DFT results

## Co2B in I4/mcm
DFT (r2SCAN) results
centroid of the Co-projected phonon DOS: 238 cm^-1
centroid of the B-projected phonon DOS: 472 cm^-1

## SrCuO$_{2}$(O$_{2}$) in P-1
DFT (r2SCAN) results
centroid of the Sr-projected phonon DOS: 132 cm^-1
centroid of the Cu-projected phonon DOS: 269 cm^-1
centroid of the O-projected phonon DOS: 423 cm^-1

## CaNb$_{3}$O$_{6}$ in Immm
DFT (r2SCAN) results
centroid of the Ca-projected phonon DOS: 214 cm^-1
centroid of the Nb-projected phonon DOS: 230 cm^-1
centroid of the O-projected phonon DOS: 433 cm^-1

## spiroffite-type Co$_{2}$Te$_{3}$O$_{8}$
r2SCAN+U results
centroid of the Co-projected phonon DOS: 201 cm^-1
centroid of the Te-projected phonon DOS: 182 cm^-1
centroid of the O-projected phonon DOS: 426 cm^-1

## MgAl$_{2}$TeSe$_{3}$ in P1
r2SCAN+rVV10 results
centroid of the Mg-projected phonon DOS: 238 cm^-1
centroid of the Al-projected phonon DOS: 307 cm^-1
centroid of the Te-projected phonon DOS: 106 cm^-1
centroid of the Se-projected phonon DOS: 142 cm^-1

## Er4YAl15 in R-3m
DFT (r2SCAN) results
centroid of the Er-projected phonon DOS: 125 cm^-1
centroid of the Y-projected phonon DOS: 168 cm^-1
centroid of the Al-projected phonon DOS: 239 cm^-1

## AgCuSe in Cmcm
DFT (r2SCAN) results
centroid of the Ag-projected phonon DOS: 71 cm^-1
centroid of the Cu-projected phonon DOS: 116 cm^-1
centroid of the Se-projected phonon DOS: 152 cm^-1

## Sm2Sn2O7 in Fd-3m
DFT (r2SCAN) results
centroid of the Sm-projected phonon DOS: 129 cm^-1
centroid of the Sn-projected phonon DOS: 219 cm^-1
centroid of the O-projected phonon DOS: 434 cm^-1